First-principles data

| Crystal | Method | Remark | Result |
|---|---|---|---|
| step Ti(CH3)F3* + H* → TiF3* + CH4* on Al3Ti(110) with Al termination | rev-vdW-DF2 | - | TS Ti···C distance (bond cleavage) 2.25 angstrom; d(C–H) at the transition state for the incipient bond 1.51 angstrom; absolute value of the transition-state imaginary frequency, frozen slab 907 cm^-1; q_ads(TS), net Bader charge -1.75 e; zero-point energy correction to the forward activation energy -0.02 eV |
| reaction Ti(N(CH3)2)2(CH3)Cl* + H* → Ti(N(CH3)2)2Cl* + CH4* on Al-terminated γ-TiAl(110) | rev-vdW-DF2 | - | TS Ti···C distance (bond cleavage) 2.28 angstrom; d(C–H) at the transition state for the incipient bond 1.53 angstrom; absolute value of the transition-state imaginary frequency, frozen slab 1003 cm^-1; q_ads(TS), net Bader charge -1.57 e; zero-point energy correction to the forward activation energy -0.03 eV |
| surface step Ti(CH3)Cl3* + H* ⟶ TiCl3* + CH4* on C54-type TiSi2(111) terminated by Si | rev-vdW-DF2 | - | TS Ti···C distance (bond cleavage) 2.24 angstrom; d(C–H) at the transition state for the incipient bond 1.62 angstrom; absolute value of the transition-state imaginary frequency, frozen slab 762 cm^-1; q_ads(TS), net Bader charge -0.74 e; zero-point energy correction to the forward activation energy -0.04 eV |
| reaction TiCpCl3* → TiCl3* + (Cp)* on Si-terminated TiSi(210) (axes b < c < a) | rev-vdW-DF2 | DFT didn't follow the whole path | TS Ti···C distance (bond cleavage) 2.28 angstrom; absolute value of the transition-state imaginary frequency, frozen slab 102 cm^-1; q_ads(TS), net Bader charge -0.78 e; zero-point energy correction to the forward activation energy -0.07 eV |